Simulation summary

Calculations on Bi₂Se (P-3m1) with r2SCAN+rVV10 yield a volume of 31.7 Å3/atom.